DFT results

At the revPBE level, Fe2Ni5 (C2/m) (+3% biaxial strain in the (001) plane) shows a DOS within ~0.2 eV of EF of 1.072 states/eV per atom, a spin polarisation in the vicinity of the Fermi level of -68.93 % and a largest atomic spin magnetic moment of 2.750 μ_B.

At the PBEsol level, intermetallic HfZr (No. 8) shows a DOS within ~0.2 eV of EF of 0.910 states/eV per atom.

At the LDA level, PdSi (P213) shows a DOS within ~0.2 eV of EF of 0.324 states/eV per atom.

At the PBEsol level, intermetallic Ag3Zn3Ga2 (No. 38) (remark: doubtful) shows a DOS within ~0.2 eV of EF of 0.260 states/eV per atom.